Simulation summary

| Formula | Case | Functional | Remark | s-orbital spin population in the atom's PAW sphere [electrons] | p-orbital spin population in the atom's PAW sphere [electrons] | on-site d spin population (PAW sphere) [electrons] |
|---|---|---|---|---|---|---|
| amorphous form of InGaZnO$_{4}$ | Zn atom (neighbours O at 1.92, 2.00, 2.01 and 2.02 Å; nearest metal Zn at 2.92 Å; 3.98 Å from the defect) at an O vacancy with one H 2.9 Å away (charge 0; as H on metal; the missing O was bonded to 3 In and 1 Ga; the metals nearest to the vacant site are In at 1.8 Å, In at 2.2 Å, Ga at 2.2 Å, In at 3.4 Å and In at 3.6 Å) | HSE06 on r²SCAN geometries | a learned potential made the glass; it may ionize in a larger cell; this form is never the stable one in HSE06 | 0.003 | 0.002 | 0.001 |